First-principles data

Formula & Symmetry & Functional & Remark & Result \\
\hline
YRuIrB$_2$ & I$\bar{4}$m2 & r2SCAN & - & bulk modulus B 132 GPa \\
Ba$_4$FeRuO$_8$ & Cmmm & r²SCAN+U shifted to the HSE06 gap & - & long-wavelength limit of the optical refractive index n$_∞$ 2.28; ε$_∞$ 5.19; real refractive index (589 nm) 2.49; optical anisotropy Δn in the long-wavelength limit 0.033; double refraction for 589 nm light 0.102; optical absorption edge at 1 μm⁻¹ (direct transitions only) 2.22 eV \\
Er$_3$Ru$_4$Ge$_{13}$ & Pm$\bar{3}$n & r2SCAN & 4f levels left out & calculated band-gap energy 0.0 eV \\
Sr2TaO3N & Cmcm & r2SCAN & - & conduction-band effective mass 0.32 mₑ \\
ZnTi$_9$S$_{16}$ & Pc & r2SCAN & - & formation energy -1.5 eV per atom \\
BaSrMo$_2$O$_8$ & I$\bar{4}$m2 & r2SCAN & - & mean atoms-in-molecules (AIM) basin volume for Ba 23.4 Å3; mean atoms-in-molecules (AIM) basin volume for Sr 17.7 Å3; mean atoms-in-molecules (AIM) basin volume for Mo 11.3 Å3; mean atoms-in-molecules (AIM) basin volume for O 19.0 Å3 \\
CaLa$_2$Pd$_4$Ga$_2$ & C2/m & r2SCAN & - & formation energy -0.8 eV per atom \\
BaTa2N4 & Cc & r²SCAN shifted to the HSE06 gap & - & optical absorption edge at 1 μm⁻¹ (direct transitions only) 3.80 eV; calculated excess of the optical onset over the energy gap 0.17 eV; optical absorption edge at 10 μm⁻¹ (direct transitions only) 4.00 eV; optical absorption coefficient for vertical transitions at a wavelength of 589 nm 0.00 per μm; ideal solar cell efficiency for a 0.5 μm thick absorber with direct absorption only 0.3 % \\
Tl4Sc3USe8 & R-3m & r²SCAN+rVV10 & - & conduction-band density-of-states effective mass 0.85 mₑ; effective density of states in the conduction band at 300 K 2e+19 per cm³; gap to the next-higher conduction band in the same spin channel 0.06 eV; hole mass 2.9 mₑ; hole DOS mass m$_{dh}$ 4.5 mₑ; effective density of states in the valence band at 300 K 2.4e+20 per cm³ \\
YPdZn$_2$ & Cmcm & r2SCAN & - & perceptual lightness L* 81; color coordinate a* 4; b* coordinate in CIELAB colour space 4; colour coordinate C* (CIELAB) 6 \\
Rb$_2$MnPo$_2$S$_6$ & P6$_3$/mcm & r²SCAN+rVV10 & - & VBM offset between the two spin channels 0.56 eV; energy of the other spin channel's band edge above the conduction band minimum 0.09 eV \\
Cs$_3$TiS$_3$ & P2$_1$/c & r²SCAN+rVV10 & - & closest Ti–S contact distance 2.31 angstrom; closest Cs–S contact distance 3.34 angstrom \\